DFT results

Q: What does DFT (PBE) give for the h-BN-type magnesia(0001) surface (10.6 Å film)?
A: The surface energy σ is 0.8 J/m2.
Experiment gives MgO (phase not stated) a surface energy of 1.2 J/m² (single crystal, 77 K, approximate mean effective surface energy to initiate cleavage, pre-cracked and tested at -196 C, double-cantilever beam cleavage).

Task: estimate the DFT (PBEsol) result for the SrFePdGe2(100) surface [I-4m2] (8.5 Å film).
Answer: surface energy σ 1.2 J/m2